DFT results

## MnNiPtZn (space group I-4m2)
r²SCAN + SOC results
orbital magnetic moment of manganese with spins along c: 0.028 μB
m_orb(Mn) for M ∥ a: 0.027 μB

## trigonal ZrCo3Ga2 (space group P-3m1)
r²SCAN + SOC results
Zr orbital moment for magnetization along [0.50 1 −0.56]: -0.001 μB
m_orb(Zr) for M ∥ a: -0.002 μB